Relaxed structures from a DFT study of Zr on Sc's site next to a vacancy of Sc in Sc2O3 (Ia-3)

They can include metastable forms and reference structures, such as a clean host or a free molecule. Learned potentials proposed many of the starting structures, and made any amorphous part.

A periodic cell (O96Sc62Zr, charge -2), relaxed in HSE06:
159
Lattice="0 9.8249 9.8249 -9.8249 -9.8249 0 0 -9.8249 9.8249" pbc="T T T"
O -1.568 -1.211 1.073
O -3.856 -3.403 1.169
O -6.069 -5.97 1.504
Sc -7.368 -7.355 2.456
Sc -4.566 -4.913 2.456
Sc -2.468 -2.471 2.486
Sc -0.348 0.042 2.523
O -8.6 -8.745 3.368
O -6.073 -3.841 3.398
O -3.754 -1.075 3.403
O -5.957 -8.301 3.743
O -3.842 -6.426 3.746
O -1.085 -1.594 3.746
O -8.228 -6.068 3.82
O -3.409 -3.755 3.855
O -1.321 1.043 4.028
Sc -0.055 2.489 4.544
Sc -4.917 -2.448 4.572
Sc -7.37 -9.45 4.9
Sc -2.454 -5.261 4.911
Sc -7.367 -4.56 4.907
Sc -2.432 -0.331 4.907
Sc -4.913 -7.361 5.263
Sc -0.001 -2.461 5.266
O -8.301 -10.982 5.968
O -3.39 -8.649 5.964
O -6.42 -6.073 5.991
O -1.514 -3.753 5.978
O -3.413 1.16 5.991
O -8.732 -8.296 6.076
O -1.063 -6.42 6.069
O -5.989 -3.396 6.091
O -3.857 -1.525 6.092
O -1.083 3.369 6.134
O -8.646 -13.661 6.428
O -6.065 -8.75 6.427
O -3.745 -5.969 6.424
O -8.669 -3.855 6.434
O -1.157 -1.086 6.441
Sc -9.47 -9.812 7.346
Sc -4.549 -9.814 7.349
Sc -7.36 -12.271 7.357
Sc -7.376 -7.366 7.365
Sc -2.449 -7.339 7.351
Sc -5.27 -4.916 7.391
Sc -0.343 -4.903 7.375
Sc -7.377 -2.467 7.379
Sc -2.458 -2.453 7.368
Sc -4.57 0.001 7.362
Sc -2.469 2.453 7.365
Sc -0.375 4.894 7.364
O -8.643 -15.793 8.302
O -6.057 -10.885 8.306
O -1.182 -8.744 8.258
O -8.669 -5.986 8.312
O -3.755 -3.826 8.29
O -6.095 -1.074 8.313
O -1.165 1.057 8.318
O -8.744 -11.337 8.646
O -3.818 -8.292 8.623
O -1.056 -3.387 8.639
O -8.311 -8.661 8.749
O -5.999 -6.443 8.662
O -1.497 -6.08 8.745
O -8.773 -1.52 8.668
O -3.855 1.504 8.671
O -1.075 6.428 8.67
O -6.424 -13.558 8.754
O -3.36 -10.973 8.752
O -6.437 -3.756 8.768
O -3.398 -1.16 8.754
O -1.523 3.744 8.782
Sc -9.805 -17.19 9.481
Sc -4.915 -12.274 9.474
Sc -4.907 -2.451 9.473
Sc -0.007 2.453 9.471
Sc -7.371 -15.078 9.828
Sc -7.373 -10.176 9.829
Sc -7.375 -5.284 9.837
Sc -2.485 -4.573 9.835
Sc -7.39 -0.354 9.839
Sc -2.457 0.352 9.822
Sc -2.458 5.268 9.829
Zr -2.431 -9.435 9.888
Sc -4.899 -7.355 10.197
Sc 0 -2.462 10.168
Sc -4.914 2.455 10.175
Sc 0.001 7.355 10.198
O -3.59 -5.964 10.7
O -8.297 -13.554 10.882
O -6.491 -8.67 10.921
O -0.889 -8.507 10.871
O -8.316 -3.757 10.896
O -1.502 -1.153 10.884
O -6.423 1.168 10.881
O -3.396 3.747 10.898
O -8.75 -16.243 10.984
O -5.995 -11.355 10.987
O -8.782 -6.434 10.997
O -3.82 -3.317 10.979
O -5.995 -1.508 10.987
O -1.074 1.521 10.995
O -3.845 -8.928 11.161
O -8.663 -10.891 11.34
O -1.16 -3.832 11.323
O -3.745 1.074 11.344
O -1.171 5.966 11.349
O -6.138 -5.993 11.365
O -8.673 -1.096 11.353
Sc -9.494 -14.745 12.311
Sc -7.374 -12.286 12.279
Sc -5.272 -9.825 12.278
Sc -7.37 -7.379 12.288
Sc -4.538 -4.964 12.258
Sc -9.47 -4.918 12.287
Sc -7.365 -2.456 12.285
Sc -2.452 -2.461 12.269
Sc -5.267 0.004 12.279
Sc -0.353 -0.002 12.279
Sc -2.458 2.456 12.279
O -8.673 -8.764 13.234
O -6.075 -3.823 13.207
O -3.742 -1.043 13.219
O -1.17 3.844 13.22
O -1.046 -5.797 13.409
O -8.74 -13.202 13.58
O -5.995 -8.328 13.578
O -8.746 -3.404 13.575
O -1.058 -1.504 13.574
O -6.439 -11.002 13.678
O -4.033 -6.241 13.689
O -8.318 -6.08 13.68
O -3.369 -3.691 13.654
O -6.426 -1.155 13.663
O -1.522 1.171 13.667
Sc -9.824 -7.37 14.383
Sc -4.898 -2.462 14.36
Sc -7.365 -9.476 14.741
Sc -2.485 -5.288 14.678
Sc -7.344 -4.557 14.725
Sc -2.453 -0.353 14.73
Sc -4.901 -7.339 15.073
Sc -0.012 -2.48 15.09
O -8.313 -11 15.816
O -6.448 -6.07 15.824
O -1.531 -3.747 15.827
O -8.764 -8.31 15.901
O -5.967 -3.391 15.895
O -3.841 -1.508 15.902
O -6.1 -8.768 16.265
O -3.758 -6.003 16.335
O -1.164 -1.073 16.254
Sc -9.464 -9.83 17.182
Sc -7.363 -7.368 17.191
Sc -5.264 -4.919 17.194
Sc -2.449 -2.472 17.179
O -3.751 -3.824 18.142
O -5.983 -6.427 18.49
O -8.306 -8.664 18.564

A periodic cell (O96Sc62Zr, charge -2), relaxed in DD-r2SCAN (23.5% exact exchange):
159
Lattice="0 9.7988 9.7988 -9.7988 -9.7988 0 0 -9.7988 9.7988" pbc="T T T"
O -1.563 -1.208 1.071
O -3.847 -3.393 1.167
O -6.052 -5.954 1.501
Sc -7.348 -7.336 2.448
Sc -4.556 -4.9 2.451
Sc -2.462 -2.466 2.48
Sc -0.346 0.04 2.518
O -8.577 -8.724 3.359
O -6.057 -3.832 3.389
O -3.745 -1.074 3.394
O -5.94 -8.279 3.732
O -3.832 -6.41 3.736
O -1.082 -1.591 3.737
O -8.207 -6.053 3.811
O -3.4 -3.746 3.847
O -1.321 1.041 4.018
Sc -0.054 2.482 4.531
Sc -4.904 -2.443 4.563
Sc -7.35 -9.427 4.887
Sc -2.447 -5.246 4.898
Sc -7.348 -4.551 4.895
Sc -2.428 -0.33 4.895
Sc -4.9 -7.341 5.247
Sc -0.001 -2.454 5.251
O -3.381 -8.625 5.949
O -8.279 -10.954 5.951
O -6.403 -6.058 5.974
O -1.51 -3.743 5.962
O -3.404 1.155 5.976
O -8.711 -8.273 6.059
O -1.059 -6.403 6.053
O -5.973 -3.387 6.076
O -3.847 -1.523 6.077
O -1.078 3.359 6.118
O -8.621 -13.626 6.411
O -6.05 -8.728 6.41
O -3.735 -5.952 6.407
O -8.646 -3.847 6.417
O -1.155 -1.083 6.424
Sc -7.34 -12.239 7.337
Sc -9.448 -9.786 7.326
Sc -4.54 -9.788 7.33
Sc -7.357 -7.347 7.346
Sc -2.443 -7.319 7.332
Sc -2.451 -2.448 7.349
Sc -4.561 0 7.344
Sc -2.461 2.444 7.345
Sc -0.373 4.881 7.344
Sc -5.254 -4.904 7.372
Sc -0.339 -4.89 7.354
Sc -7.358 -2.461 7.36
O -1.178 -8.72 8.236
O -8.619 -15.75 8.279
O -6.041 -10.855 8.284
O -8.646 -5.97 8.29
O -3.744 -3.817 8.268
O -6.08 -1.071 8.291
O -1.163 1.053 8.296
O -8.721 -11.307 8.623
O -3.81 -8.27 8.601
O -5.983 -6.427 8.638
O -1.052 -3.378 8.616
O -8.752 -1.516 8.645
O -3.845 1.499 8.648
O -1.072 6.411 8.647
O -6.407 -13.522 8.731
O -3.351 -10.944 8.73
O -8.289 -8.638 8.727
O -1.492 -6.063 8.722
O -6.42 -3.745 8.746
O -3.389 -1.158 8.733
O -1.52 3.733 8.759
Sc -0.007 2.446 9.448
Sc -9.778 -17.142 9.457
Sc -4.901 -12.241 9.452
Sc -4.895 -2.446 9.451
Sc -7.35 -15.035 9.802
Sc -7.353 -10.147 9.802
Sc -7.355 -5.269 9.811
Sc -2.475 -4.563 9.809
Sc -7.371 -0.351 9.813
Sc -2.451 0.348 9.797
Sc -2.452 5.251 9.803
Zr -2.424 -9.409 9.864
Sc 0 -2.454 10.138
Sc -4.9 2.449 10.146
Sc -4.887 -7.337 10.17
Sc 0 7.336 10.17
O -3.576 -5.952 10.672
O -0.883 -8.482 10.845
O -8.274 -13.518 10.852
O -6.474 -8.646 10.892
O -8.293 -3.747 10.866
O -1.499 -1.151 10.855
O -6.406 1.164 10.851
O -3.386 3.736 10.869
O -8.725 -16.2 10.954
O -5.978 -11.324 10.959
O -8.759 -6.418 10.969
O -3.81 -3.311 10.952
O -5.978 -1.505 10.959
O -1.07 1.516 10.966
O -3.835 -8.904 11.136
O -8.639 -10.861 11.31
O -6.121 -5.976 11.335
O -1.155 -3.821 11.293
O -8.65 -1.092 11.325
O -3.735 1.07 11.315
O -1.169 5.95 11.32
Sc -7.355 -12.253 12.247
Sc -5.257 -9.799 12.248
Sc -4.525 -4.95 12.225
Sc -2.444 -2.455 12.238
Sc -5.251 0.003 12.246
Sc -0.35 -0.002 12.247
Sc -2.452 2.449 12.246
Sc -9.469 -14.706 12.276
Sc -7.351 -7.358 12.257
Sc -9.447 -4.904 12.255
Sc -7.345 -2.451 12.252
O -8.649 -8.742 13.199
O -6.058 -3.815 13.171
O -3.731 -1.04 13.184
O -1.167 3.834 13.185
O -1.045 -5.782 13.37
O -8.718 -13.167 13.543
O -5.98 -8.306 13.543
O -8.723 -3.395 13.539
O -1.054 -1.501 13.538
O -6.423 -10.974 13.644
O -8.295 -6.064 13.646
O -3.359 -3.682 13.62
O -6.408 -1.154 13.628
O -1.518 1.168 13.632
O -4.022 -6.229 13.651
Sc -4.885 -2.456 14.324
Sc 0.001 2.448 14.347
Sc -2.479 -5.276 14.64
Sc -7.347 -9.454 14.703
Sc -7.323 -4.548 14.686
Sc -2.447 -0.35 14.692
Sc -4.888 -7.323 15.032
Sc -0.012 -2.474 15.048
O -8.292 -10.972 15.774
O -6.43 -6.055 15.782
O -1.528 -3.738 15.784
O -8.742 -8.287 15.86
O -5.95 -3.382 15.854
O -3.832 -1.505 15.86
O -6.085 -8.746 16.223
O -1.162 -1.07 16.212
O -3.746 -5.987 16.291
Sc -9.441 -9.803 17.137
Sc -7.343 -7.349 17.146
Sc -5.247 -4.906 17.148
Sc -2.444 -2.466 17.134
O -3.741 -3.815 18.094
O -5.966 -6.41 18.441
O -8.283 -8.64 18.516

A periodic cell (O96Sc62Zr, charge -2), relaxed in r2SCAN:
159
Lattice="0 9.8338 9.8338 -9.8338 -9.8338 0 0 -9.8338 9.8338" pbc="T T T"
O -1.568 -1.213 1.074
O -3.863 -3.405 1.172
O -6.076 -5.973 1.507
Sc -7.375 -7.362 2.457
Sc -4.571 -4.918 2.459
Sc -2.47 -2.475 2.49
Sc -0.349 0.04 2.526
O -8.608 -8.757 3.372
O -6.081 -3.848 3.4
O -3.756 -1.074 3.405
O -5.96 -8.308 3.744
O -3.848 -6.434 3.747
O -1.083 -1.596 3.75
O -8.237 -6.077 3.827
O -3.412 -3.757 3.863
O -1.332 1.05 4.027
Sc -0.054 2.49 4.546
Sc -4.922 -2.451 4.577
Sc -7.376 -9.46 4.905
Sc -2.456 -5.266 4.915
Sc -7.375 -4.565 4.912
Sc -2.436 -0.332 4.91
Sc -4.918 -7.368 5.268
Sc -0.001 -2.463 5.272
O -8.307 -10.995 5.971
O -3.392 -8.655 5.968
O -6.427 -6.081 5.993
O -1.516 -3.755 5.981
O -3.415 1.162 5.994
O -8.745 -8.303 6.082
O -1.061 -6.426 6.077
O -5.992 -3.398 6.099
O -3.863 -1.529 6.1
O -1.08 3.371 6.139
O -8.651 -13.677 6.435
O -6.073 -8.761 6.434
O -3.747 -5.971 6.43
O -8.675 -3.862 6.441
O -1.161 -1.083 6.447
Sc -7.366 -12.283 7.364
Sc -9.479 -9.821 7.353
Sc -4.555 -9.823 7.356
Sc -7.383 -7.373 7.372
Sc -2.452 -7.345 7.358
Sc -5.275 -4.921 7.398
Sc -0.343 -4.907 7.381
Sc -7.384 -2.469 7.386
Sc -2.46 -2.456 7.375
Sc -4.575 0 7.37
Sc -2.47 2.453 7.371
Sc -0.375 4.899 7.371
O -8.648 -15.804 8.308
O -6.065 -10.892 8.313
O -1.182 -8.753 8.265
O -8.675 -5.989 8.319
O -3.756 -3.834 8.298
O -6.103 -1.072 8.32
O -1.168 1.055 8.325
O -3.828 -8.298 8.63
O -1.054 -3.389 8.646
O -8.755 -11.349 8.652
O -6.002 -6.449 8.668
O -8.785 -1.523 8.675
O -3.861 1.505 8.677
O -1.073 6.434 8.676
O -6.431 -13.569 8.765
O -3.364 -10.986 8.764
O -8.318 -8.667 8.76
O -1.499 -6.086 8.756
O -6.443 -3.757 8.779
O -3.4 -1.164 8.766
O -1.526 3.745 8.791
Sc -9.813 -17.204 9.489
Sc -4.919 -12.285 9.484
Sc -4.912 -2.455 9.483
Sc -0.007 2.455 9.48
Sc -7.377 -15.091 9.837
Sc -7.379 -10.185 9.838
Sc -7.382 -5.289 9.846
Sc -2.485 -4.579 9.846
Sc -7.396 -0.354 9.848
Sc -2.46 0.351 9.832
Sc -2.461 5.272 9.838
Zr -2.433 -9.442 9.9
Sc -4.905 -7.362 10.208
Sc -9.833 -2.472 10.208
Sc 0 -2.464 10.176
Sc -4.918 2.457 10.184
O -3.584 -5.978 10.716
O -8.303 -13.564 10.888
O -6.498 -8.675 10.928
O -0.888 -8.506 10.89
O -8.322 -3.758 10.903
O -1.505 -1.157 10.891
O -6.43 1.17 10.888
O -3.398 3.748 10.905
O -8.76 -16.258 10.995
O -5.996 -11.365 10.999
O -8.792 -6.442 11.009
O -3.826 -3.322 10.992
O -5.996 -1.511 11
O -1.071 1.523 11.007
O -3.845 -8.927 11.185
O -1.162 -3.839 11.335
O -8.668 -10.898 11.352
O -6.143 -5.994 11.377
O -8.678 -1.093 11.365
O -3.746 1.071 11.356
O -1.174 5.969 11.361
Sc -9.502 -14.76 12.32
Sc -7.381 -12.297 12.291
Sc -5.277 -9.833 12.292
Sc -7.377 -7.385 12.3
Sc -4.54 -4.969 12.27
Sc -9.479 -4.922 12.299
Sc -7.371 -2.46 12.296
Sc -2.453 -2.464 12.281
Sc -5.271 0.003 12.29
Sc -0.353 -0.002 12.291
Sc -2.46 2.458 12.29
O -8.679 -8.775 13.246
O -6.081 -3.831 13.218
O -3.743 -1.043 13.23
O -1.173 3.85 13.232
O -1.054 -5.809 13.412
O -8.752 -13.215 13.59
O -5.999 -8.334 13.59
O -8.756 -3.406 13.586
O -1.056 -1.507 13.585
O -6.447 -11.014 13.695
O -4.03 -6.257 13.694
O -8.324 -6.087 13.696
O -3.371 -3.696 13.671
O -6.432 -1.16 13.679
O -1.524 1.173 13.683
Sc -9.833 -7.377 14.397
Sc -4.903 -2.465 14.374
Sc -2.486 -5.296 14.692
Sc -7.35 -4.562 14.738
Sc -2.456 -0.353 14.744
Sc -7.373 -9.486 14.755
Sc -4.904 -7.349 15.087
Sc -0.012 -2.482 15.104
O -8.32 -11.012 15.828
O -6.453 -6.079 15.835
O -1.533 -3.751 15.837
O -8.775 -8.316 15.918
O -5.969 -3.393 15.912
O -3.848 -1.512 15.918
O -6.108 -8.78 16.282
O -3.758 -6.006 16.348
O -1.167 -1.071 16.271
Sc -9.473 -9.838 17.198
Sc -7.369 -7.375 17.207
Sc -5.268 -4.924 17.21
Sc -2.453 -2.476 17.195
O -3.752 -3.832 18.157
O -5.985 -6.434 18.504
O -8.312 -8.67 18.585
